{"formula": "HfZrTi2As2", "sg": "I4mm", "case": "neutral Hf vacancy, 30-atom cell, from the pure elements", "xc": "PBEsol", "energy of formation [eV]": 3.04}
{"formula": "Sr2PdAg", "case": "(110) slab, about 13 Å thick, with Li for the outermost Ag", "xc": "r2SCAN", "work function Φ [eV]": 2.57}
{"formula": "AuCu7Sn8", "sg": "P-3m1", "xc": "r2SCAN", "DOS within ~0.4 eV of EF [states/eV per atom]": 0.313}
{"formula": "Cs2Tl3Cl5", "sg": "C2/m", "xc": "r2SCAN", "CBM effective mass [mₑ]": 0.86}
{"formula": "Li4MgCdCo2N4", "sg": "Pm", "xc": "r²SCAN+rVV10", "remark": "not the ground state; doubtful: the cell and its end members may not have kept one structure", "ΔE_mix vs. R3m Li2MgCoN2 and R3m Li2CdCoN2 [meV/atom]": -7.695}
{"formula": "hexagonal YH3O3", "sg": "P63/m", "case": "(0001)-oriented surface, 8.7 Å film", "xc": "LDA", "theoretical Eg^dir [eV]": 3.911}
{"formula": "Mn2Fe", "sg": "C2/c", "case": "(001) surface, 9.8 Å film", "xc": "PBEsol", "surface energy σ [J m-2]": 3.22}
{"formula": "SrCeN2", "sg": "R-3m", "case": "(10-10)-oriented surface, 10.4 Å film", "xc": "r2SCAN", "work function Φ [eV]": 2.87}
{"formula": "beta-gallium selenide", "sg": "P63/mmc", "case": "Nb-on-Se substitution (Nb_Se), 1 in 16", "xc": "vdW-DF", "remark": "doubtful: it includes the strain energy of another functional's geometry", "energy of substitution [eV]": 4.93}
{"formula": "ScAg2CoF7", "sg": "Imma", "case": "Cl-on-F substitution (Cl_F) (next to 1 Sc), 1 in 28", "xc": "r2SCAN", "remark": "not the ground state", "length of lattice vector a [Å]": 7.464, "b-axis lattice constant [Å]": 10.55, "cell parameter along the c axis [Å]": 7.898}
{"formula": "Cs6KNaS4", "sg": "I-42m", "xc": "WC", "remark": "doubtful: the cell and its end members may not have kept one structure", "ΔE_mix vs. P-4m2 Cs3KS2 and P-4m2 Cs3NaS2 [meV/atom]": -1.369}
{"formula": "SnPtGe", "sg": "F-43m", "case": "(110)-oriented surface, 4.4 Å film", "xc": "WC", "remark": "doubtful: it includes the strain energy of another functional's geometry", "surface energy σ [J m-2]": 0.83}
{"formula": "Ba2CuF6", "sg": "Cmce", "case": "neutral F vacancy (V_F) (5-fold site), 36-atom cell, from the pure elements", "xc": "PBEsol", "energy of formation [eV]": 3.24}
{"formula": "Hf3Zn3N", "sg": "Fd-3m", "xc": "N12", "DOS within ~0.4 eV of EF [states/eV per atom]": 0.605}
{"formula": "CaZn2GaAl", "sg": "Imm2", "case": "(100)-oriented surface, 8.1 Å film", "xc": "HSE06", "theoretical VBM–CBM gap [eV]": 0.00}
{"formula": "Sn4Ge4SeSTe6", "sg": "Pm", "xc": "LDA", "formation enthalpy [eV/atom]": -0.23}